First-principles data

In<sub>3</sub>SbS<sub>2</sub>Se<sub>4</sub> in #8 (+1.5% axial strain along [100] at fixed cross-section) was studied in PBE+D3(BJ), where its average electron effective mass equals 0.13 m₀.